Computed values

ωB97X-D3(BJ) predicts that the product complex of the gas-phase ligand exchange Cu(dmap)2 + Al(CH3)3 → Cu(dmap)(CH3) + Al(dmap)(CH3)2 (doublet; dmap: 1-dimethylamino-2-propoxide) has a S − S(separated reactants) at 298 K and 1 bar of -200.7 J/(mol K), an O–Al bond length (additional bond between the reactants) of 1.83 Å, a Mayer bond order (MBO) of the additional O–Al bond linking the reactants of 0.61, a Hirshfeld group charge Q of the atoms originating from the first reactant of 0.36 e and a net unpaired spin population on the atoms from the first reactant of 0.77.
ωB97X-D3(BJ) gives the product complex of the gas-phase ligand exchange Ru(acac)3 + BH3 → RuH(acac)2 + BH2OC(CH3)(CHC(CH3)(O)) (doublet; acac: acetylacetonate) a S − S(separated reactants) at 298 K and 1 bar of -148.9 J/(mol K), a Hirshfeld group charge Q of the atoms originating from the first reactant of 0.23 e and a net unpaired spin population on the atoms from the first reactant of 1.01.
ωB97X-D3(BJ) predicts that an intermediate in the gas-phase formation of Hf(CH3O)3Cl and Al(CH3O)Cl2 from Hf(CH3O)4 and AlCl3 via ligand exchange (S = 0, new bonds formed and old bonds not yet broken) has a S − S(separated reactants) at 298 K and 1 bar of -178.5 J/(mol K) and a Hirshfeld group charge Q of the atoms originating from the first reactant of 0.16 e.